When the band of the Si-O stretch of OH bonded to Si (mixed with the motion of the slab's own bonds; bend of OH bonded to Si; 2 modes per cell) at the reacting site before the step O-SiMe3* + InMe3 → O-InMe2* + SiMe4 (earlier: SiMe3(NMe2) binds at O-H and loses NMe2 as HNMe2) on (101) surface of α-cristobalite SiO₂ with 4.9 Q³ silanols/nm² (lateral cell size 1.6 nm²) is calculated with r2SCAN+rVV10 (remark: not checked against measurements), the out-of-plane IR intensity per cell is 7.7 km/mol.